V2Pd3 (space group Cmcm) by DFT (PBEsol) => E_form -0.21 eV atom⁻¹
monoclinic Y2Si3Ge3 (space group C2/m) by BEEF-vdW (remark: doubtful: it includes the strain energy of another functional's geometry) => E_form -0.36 eV atom⁻¹
tetragonal YTaAl (space group P4/nmm) by optB86b-vdW (remark: doubtful: it includes the strain energy of another functional's geometry) => E_form -0.21 eV atom⁻¹
Hf5Fe4Cu (space group P4/mmm) by DFT (PBEsol) => E_form -0.30 eV atom⁻¹
orthorhombic TaMo5W3 (space group Imm2) by DFT-LDA (remark: doubtful: it includes the strain energy of another functional's geometry) => E_form -0.04 eV atom⁻¹
Nb2Mo6C3N5 (space group P3m1) by DFT (PBEsol) => E_form -0.57 eV atom⁻¹
hexagonal Ti3Co2Al3 (space group P-62m) by PET-OMat-S (machine-learned potential) => E_form -0.46 eV atom⁻¹
monoclinic Sn3AsTe2 (space group C2/m) by DFT-LDA (remark: doubtful: it includes the strain energy of another functional's geometry) => E_form -0.16 eV atom⁻¹
tetragonal Sc4ZrAg5 (space group P4/mmm) by MACE-MPA-0 (machine-learned potential) => E_form -0.22 eV atom⁻¹
hexagonal Sc5Bi3S (space group P6_3/mcm) by r2SCAN+D3(BJ)-ATM => E_form -1.12 eV atom⁻¹
orthorhombic LaScAl2O6 (space group Imm2) by DFT-LDA (remark: doubtful: it includes the strain energy of another functional's geometry) => E_form -3.63 eV atom⁻¹
triclinic AlGa3P2As2 (space group P-1) by r2SCAN+D4 => E_form -0.33 eV atom⁻¹